substitutional Ag on the Ti site in amorphous TiSi, mean over sites by r2SCAN meta-GGA (remark: not checked against measurements; a learned potential made the glass; some hops differ from the host atom's; only 2 sites gave a value; sites were chosen for an easy hop of the host's atom) -> binding energy to a neighbouring Ti vacancy (positive if they attract) 0.24 eV